Simulation summary

Formula & Space group & System & Method & Work function Φ [eV] & observed \\
\hline
CaLaMnC2(010) surface & Pnma & - & r2SCAN & 3.3 & - \\
SmGdCrNiSi4(112) surface & Pmmn & - & r2SCAN & 3.8 & - \\
BaPd6TiSe2S6(10-11) surface & R-3 & - & r2SCAN & 3.0 & - \\
epsilon-cobalt monosilicide(110) surface & - & without spin polarization & r2SCAN & 5.1 & CoSi (P213): work function 4.87 eV (polycrystal) \\
Zr2Re3Zn & R-3m & (01-15) surface & r2SCAN & 4.3 & - \\
Mn2NiCu(213) surface & I4/mmm & - & r2SCAN & 4.2 & - \\
L12 ZrPt3(221) surface & Pm-3m & - & r2SCAN & 4.5 & - \\
Mg3NiAlMo6N12(2-1-12) surface & P312 & - & r2SCAN & 4.3 & - \\
Nb2V4InSn(103) surface & P4/mmm & - & r2SCAN & 3.8 & - \\
ReB2-type manganese diboride(20-21) surface & P6_3/mmc & - & r2SCAN & 4.4 & MnB2 (P6/mmm): work function 4.13 eV (298 K) \\
VCrCo2Si2(112) surface & P2_1/m & - & PBEsol & 4.8 & - \\
LuVRu4Sn2(112) surface & P4/mmm & - & r2SCAN & 4.2 & - \\
NiPt(101) surface & I4_1/amd & - & r2SCAN & 4.7 & - \\
Mn3CoPd2 & P4/mmm & (103) surface & r2SCAN & 4.3 & - \\
NbV2C & Cmcm & (041) surface & r2SCAN & 3.9 & - \\
MgMn2B4 & Immm & (112) surface & r2SCAN & 4.4 & - \\
Ti4MnIn2Al(112) surface & P4/mmm & - & r2SCAN & 4.2 & - \\
FeSi (iron monosilicide) & P2_1/c & (102) surface plane & r2SCAN & 5.0 & - \\
Ra2Ge & Fm-3m & (211) surface & r2SCAN & 2.3 & - \\
Zr2Nb4Mn7 & R-3m & (10-14) surface, no spin & PBEsol & 4.4 & - \\
InGe2As & I-42d & (100) surface & r2SCAN+rVV10 & 4.5 & - \\
LaMn2SiC(112) surface & Cmcm & - & r2SCAN & 3.6 & - \\
Ti7Mn8Sn5(110) surface & I4/m & - & r2SCAN & 3.8 & - \\
HfOs3B(110) surface & Pm-3m & - & PBEsol & 4.8 & - \\